First-principles data

pentatitanium trisilicide (Ti5Si3) (P6_3/mcm, No. 193), Ca diffusing by the vacancy mechanism, substitutional on the Ti site, paired with a Ti vacancy, chemical potentials limited by the elemental phases or spontaneous vacancy formation, competing compounds neglected
functional: PBEsol on r²SCAN geometries
remark: the same calculation in r2SCAN missed its lab check; an upper bound; diffusion in real samples may be far faster
diffusion activation energy at the equilibrium vacancy concentration under Ti-rich conditions: 5.68 eV
diffusion activation energy at the equilibrium vacancy concentration under Si-rich conditions: 4.33 eV

ZrH3Cl + H2 → ZrH4 + HCl (gas-phase protonolysis)
functional: ωB97M-V//ωB97X-D3(BJ)
remark: this method missed its lab check on transition metals' reaction enthalpies
ΔH of reaction at 298 K: 209.4 kJ/mol
Gibbs free energy of reaction at 100 °C and 1 bar: 206.2 kJ/mol
Gibbs free energy of reaction at 200 °C and 1 bar: 205.6 kJ/mol
Gibbs free energy of reaction at 300 °C and 1 bar: 205.2 kJ/mol
Gibbs free energy of reaction at 400 °C and 1 bar: 204.9 kJ/mol